Simulation summary

According to RPBE, Si diffusion along the Σ5 (001) twist grain boundary in fcc Al (remark: the same calculation in r2SCAN missed its lab check) has a ΔE for moving the solute from its most stable bulk Al site to the segregation site (negative = downhill) of -0.20 eV.